First-principles data

CrS2 in R3m, sheet, 4 layers
functional: rVV10
remark: doubtful
electron affinity (EA): 5.30 eV

In3GaSe4 in Cm, sheet, 1 layer
functional: LDA
remark: doubtful
electron affinity (EA): 4.54 eV

CuPtBiS3 in P212121, (001) surface, 12.5 Å film
functional: HSE06
electron affinity (EA): 4.00 eV

orthorhombic FrNa<sub>2</sub>P in Pmmn, (100) facet, 5.0 Å thick film
functional: HSE12s
electron affinity (EA): 1.85 eV